First-principles data

An O-on-As substitution in GaAs (charge 0, spin 1/2, about C3v symmetry, nucleus: As with 4 Ga at 2.45 to 2.48 Å, 8.33 Å from the atom with the most spin, mean of 6 alike) was studied in HSE06 (remark: this charge is never the stable one), where its quadrupole coupling eQVzz/h of ⁷⁵As equals 12.2 MHz, its field-gradient asymmetry η equals 0.23 and its net spin on the atom (in its Voronoi cell) equals 0.002 electrons.